DFT results

## ScInAl2O6 (R3)
DFT-PBE results
cell length a: 5.151 Å
c: 13.45 Å
theoretical density: 4.994 g/cm^3
average nearest-neighbor distance ⟨dNN⟩: 1.940 Å
average nearest-neighbor distance around Al (CN = 6): 1.954 Å

## hexagonal silver(I) oxide (P-3m1), lead incorporated on the silver sublattice, site fraction 1/18
DFT-r2SCAN results
cell length a: 3.199 Å
c: 4.944 Å
⟨d⟩ from the doped site to its 3 NNs: 2.159 Å
change in cell volume per atom: 2.641 %

## Zr2RuFeSe2 (R3m), arsenic incorporated on the selenium sublattice (next to 3 Fe, 1 Ru and 6 Zr), 12.5% As-doped
DFT-PBE results
cell length a: 4.222 Å
c: 20.81 Å
⟨d⟩ from the doped site to its 10 NNs: 2.799 Å
change in cell volume per atom: -0.037 %

## PbZnSSe (P3m1), aluminum incorporated on the lead sublattice (3-fold site), 12.5% Al-doped
PBE+D3(BJ) results
cell length a: 3.903 Å
c: 15.33 Å
⟨d⟩ from the doped site to its 3 NNs: 2.366 Å
change in cell volume per atom: 0.659 %

## ordered Hf0.8Ti0.2S0.4Se1.6 (P3m1)
r2SCAN+D3(BJ) results
cell length a: 3.690 Å
c: 30.51 Å

## A15 V3Al
DFT-PBE results
cell length a: 4.808 Å
lab value: a = 4.829 Å (A15)

## ordered Ga0.25Al0.75P0.25As0.75 (R3m)
DFT-PBE results
cell length a: 4.015 Å
c: 39.33 Å
theoretical density: 3.686 g/cm^3
average nearest-neighbor distance ⟨dNN⟩: 2.442 Å
shortest interatomic contact: 2.382 Å

## CaSO4 (calcium sulphate) (F-43m)
DFT-PBEsol results
cell length a: 8.458 Å
theoretical density: 1.494 g/cm^3
average nearest-neighbor distance ⟨dNN⟩: 1.595 Å
shortest interatomic contact: 1.477 Å
lab value: CaSO4 (Cmcm): density 2.96 g/cm³ (anhydrous)

## GeSi2N4 (Pm)
DFT-PBE results
cell length a: 7.785 Å
lattice constant b: 2.985 Å
c: 7.814 Å

## SnSi4C3Ge2 (P3m1), gallium incorporated on the silicon sublattice (site 4 of 4), 8.33% Ga-doped
DFT-r2SCAN results
cell length a: 3.486 Å
c: 14.73 Å
⟨d⟩ from the doped site to its 3 NNs: 2.224 Å
change in cell volume per atom: 0.666 %

## L21 TiCo2Mn
DFT-PBE results
cell length a: 5.849 Å
theoretical density: 7.325 g/cm^3
average nearest-neighbor distance ⟨dNN⟩: 2.533 Å
shortest interatomic contact: 2.533 Å

## InGa2AsSb2 (P3m1)
DFT-r2SCAN results
cell length a: 4.331 Å
c: 10.67 Å

## trirutile magnesium tantalate
DFT-PBE results
cell length a: 4.774 Å
c: 9.253 Å
theoretical density: 7.594 g/cm^3
average nearest-neighbor distance ⟨dNN⟩: 2.005 Å
shortest interatomic contact: 1.988 Å
lab value: a = 4.713, c = 9.187 Å (trirutile)

## O3-NaScO2 (R-3m), lead incorporated on the scandium sublattice, site fraction 1/7
DFT-PBEsol results
cell length a: 3.191 Å
c: 16.34 Å
⟨d⟩ from the doped site to its 6 NNs: 2.321 Å
change in cell volume per atom: 3.614 %

## ordered Ge0.5Si2.5N4 (I-4), carbon incorporated on the nitrogen sublattice (next to 1 Ge and 2 Si), site fraction 1/16
DFT-PBEsol results
cell length a: 6.526 Å
c: 6.571 Å
⟨d⟩ from the doped site to its 3 NNs: 1.835 Å
change in cell volume per atom: 1.154 %

## MgNiH2 (P4/mmm), zinc incorporated on the nickel sublattice, 12.5% Zn-doped, at a (001) biaxial strain of +1% (ordered structure's axes)
DFT-PBEsol results
cell length a: 3.285 Å
c: 3.271 Å
⟨d⟩ from the doped site to its 4 NNs: 1.867 Å
change in cell volume per atom: 4.716 %